Calculated properties

[r2SCAN+rVV10] a 4-atom Al cluster on bare Si(100), with buckled dimers (p(2×2)), lowest flat-lying form: cluster net charge from Bader analysis = 3.93 e
[r2SCAN+rVV10] Ru_2 cluster on the clean GaAs(110) surface, lowest-energy configuration found, surface reaction allowed (remark: an atom lies within the surface; it reacts with the surface, and a lower structure may well be missing): cluster net charge from Bader analysis = -0.44 e, adhesion energy relative to the free cluster frozen in its supported geometry (positive = bound) = 8.62 eV